Computed values

Compound & System & Theory & Remark & Ar projectile depth at deepest penetration (from the topmost host atom, positive downward) [Å] & Closest approach d_min of the incident particle to any F atom [Å] & Closest approach d_min of the incident particle to any H atom [Å] & Closest approach d_min of the incident particle to any N atom [Å] & Closest approach d_min of the incident particle to any Si atom [Å] \\
\hline
rearranged form of amorphous Si3N4 with F and NH & one impact of a neutral 15 eV Ar atom, incident along the normal, aimed at a point 0.1 Å from the middle of the widest gap between the top atoms, on a line that passes 0.24 Å from H 1.7 Å below the top and 0.37 Å from N 2.5 Å below the top, slab at 0 K & r²SCAN molecular dynamics & one trajectory, not a mean; a learned potential made the glass & 1.93 & 2.28 & 1.63 & 1.96 & 2.42 \\